First-principles data

Compound & Space group & System & Theory & Remark & Result \\
\hline
Ca3Ga2P4 & C2/c & - & r²SCAN & - & bulk modulus B 61 GPa \\
BaPbF4 & I41/amd & - & HSE & - & calculated direct gap Eg^dir 6.25 eV \\
Y2ZrO2S2 & P63/mmc & - & r²SCAN & - & mass per unit volume 5.10 g/cm³ \\
CeNiIrH2 & P63/mmc & - & r²SCAN & - & magnitude of the volume expansion relative to the H-free host 10.7 % \\
YBiCr2O8 & F222 & - & r2SCAN+U fit to orders, mean field & - & mean-field TC from exchange constants fitted to the energies of magnetic configurations 81 K \\
Ruddlesden–Popper Sr3Ti2O7 & I4/mmm & - & HSE & - & calculated direct gap Eg^dir 3.73 eV \\
La2H3Se & P-3m1 & compare: mixture & PBE against the same mixture & - & energy above the competing phase assemblage with the Perdew-Burke-Ernzerhof functional 53 meV atom⁻¹ \\
NaAg2F6 & P1 & - & r²SCAN & - & magnetization M 0.00 Bohr magnetons per atom \\
ordered KW1.5Mo1.5Se3 & Pm & - & r²SCAN & - & calculated direct gap Eg^dir 0.12 eV \\
Eu3Pd4Si4 & Immm & - & r²SCAN & - & maximum local moment m_max 6.74 μB; net magnetization 0.00 T; modulus of the electron spin polarization P(EF) 0.0 %; ferromagnetic stabilization energy relative to the lowest competing magnetic order -4 meV per magnetic atom \\
Li4MgSe3 & Imm2 & - & DD-r2SCANH with spin-orbit coupling & - & calculated E_gap 4.84 eV \\
B2 MgPd & - & - & r²SCAN & - & magnetization M 0.00 Bohr magnetons per atom \\
MnTiO4 & P-421m & - & r2SCAN+U & - & shear modulus 121 GPa; Young's modulus (Y) 311 GPa \\
Na3CO2I3 & R-3c & - & GGA-PBE & - & formation enthalpy -1.26 eV atom⁻¹ \\
LaO2 & C2/m & - & r²SCAN & - & calculated E_gap 2.53 eV \\
CuMn2S3 & Cc & - & r²SCAN & the magnetic order is undecided & magnetization M 0.00 Bohr magnetons per atom \\
Ba3In2O5I2 & I4/mmm & - & GGA-PBE & - & V/N 24.0 Å³ per atom \\
KSiBO4 & Cm & - & HSE & - & formation enthalpy -2.62 eV atom⁻¹ \\
VSiO3 & R3c & - & r2SCAN+U & - & mass per unit volume 4.72 g/cm³; formation energy ΔEcp relative to the most competing phases 322 meV atom⁻¹ \\
potassium tetrafluorocuprate(II) & I4/mmm & - & r2SCAN+rVV10 & the magnetic order is undecided & maximum local moment m_max 0.77 μB; net magnetization 0.11 T; ferromagnetic stabilization energy relative to the lowest competing magnetic order 0.0 meV per magnetic atom \\
K2CoH7 & Pmmn & spin-restricted & r²SCAN & - & V/N 13.0 Å³ per atom \\
Mn3Al4Cr2O12 & I41/amd & - & r2SCAN+U & - & maximum local moment m_max 4.02 μB; net magnetization 0.00 T; ferromagnetic stabilization energy relative to the lowest competing magnetic order -30 meV per magnetic atom \\
Y4CuFe2O12 & P-1 & - & r2SCAN+U & - & mass per unit volume 5.49 g/cm³; formation energy ΔEcp relative to the most competing phases 67 meV atom⁻¹ \\
MgCrMoO4 & Imma & - & r2SCAN+U & - & formation enthalpy -2.42 eV atom⁻¹ \\